Ta2AsPO10 [P-4m2, no. 115] by SevenNet-0 (machine-learned potential) => formation energy -2.3 eV per atom
Ag2SrSiSTe3 [Cm, no. 8] by MACE-MPA-0 (machine-learned potential) => shear modulus (Hill average) 10.24 GPa, Young's modulus (Hill average) 27.76 GPa, Poisson's ratio (Hill average) 0.355, longitudinal speed of sound in a polycrystal 3.008 km/s, transverse speed of sound in a polycrystal 1.427 km/s, elastic Debye temperature 152.5 K